DFT results

## SrRuGe₃ (I4mm)
HSE06 results
density of states N(E) averaged over approximately EF ± 0.4 eV: 0.456 states/eV per atom

## Ca₂TiPt₃Si₄ (C222), Pd replacing Pt (4-fold site), 1 in 9
LDA results
density of states N(E) averaged over approximately EF ± 0.4 eV: 0.497 states/eV per atom

## Sc₅O₂ (P-1)
PBEsol results
density of states N(E) averaged over approximately EF ± 0.4 eV: 1.056 states/eV per atom

## HfRhNi4 (F-43m)
PBEsol results
density of states N(E) averaged over approximately EF ± 0.4 eV: 1.411 states/eV per atom

## La2Y4Sn3O2 (I4/mmm), neutral Y-on-Sn antisite (8-fold site), 33-atom cell
WC results
remark: doubtful: the average over energy may be far from the value at the Fermi level itself, and can even change the other way
density of states N(E) averaged over approximately EF ± 0.4 eV: 0.767 states/eV per atom

## Pd₃Se₄ (R-3m), neutral Se vacancy (site 1 of 2), 28-atom cell
r2SCAN+rVV10 results
density of states N(E) averaged over approximately EF ± 0.4 eV: 0.468 states/eV per atom

## ScZrSi (P4/nmm), neutral O interstitial, 24-atom cell
vdW-DF-C09 results
density of states N(E) averaged over approximately EF ± 0.4 eV: 0.719 states/eV per atom

## TaW₄Ge₂Si₈ (I4/mmm)
SG4 results
density of states N(E) averaged over approximately EF ± 0.4 eV: 0.192 states/eV per atom

## Ga₆N₃P₂As (Pm), neutral Li interstitial, 24-atom cell
r2SCAN results
density of states N(E) averaged over approximately EF ± 0.4 eV: 0.119 states/eV per atom

## Ta₂W₂Se₇Te (Pm), Nb replacing Ta (next to 6 Se), 12.5% Nb
rVV10 results
density of states N(E) averaged over approximately EF ± 0.4 eV: 0.506 states/eV per atom

## CaYS₂ (C2/m)
r2SCAN results
density of states N(E) averaged over approximately EF ± 0.4 eV: 0.341 states/eV per atom
isotropic shear modulus μ (Hill approximation): 52.66 GPa
VRH Young's modulus: 129.2 GPa
Poisson's ratio (Hill): 0.226
polycrystalline longitudinal sound velocity: 6.372 km/s
polycrystalline shear wave velocity: 3.790 km/s

## SrAuZn2Sn (I4mm)
vdW-DF-cx results
density of states N(E) averaged over approximately EF ± 0.4 eV: 0.370 states/eV per atom

## Hf₃GeCN (P-3m1), As replacing Ge, 1 in 6
PBEsol results
density of states N(E) averaged over approximately EF ± 0.4 eV: 0.326 states/eV per atom

## CsF₂ (I4/mmm)
r2SCAN results
density of states N(E) averaged over approximately EF ± 0.4 eV: 0.598 states/eV per atom

## ordered Hf₀.₅Zr₀.₅Zn₂ (F-43m), neutral Zr vacancy, 24-atom cell
HISS results
density of states N(E) averaged over approximately EF ± 0.4 eV: 0.569 states/eV per atom

## Ag₉Ga₂Sn (P4/mmm)
PBEsol results
remark: doubtful
density of states N(E) averaged over approximately EF ± 0.4 eV: 0.332 states/eV per atom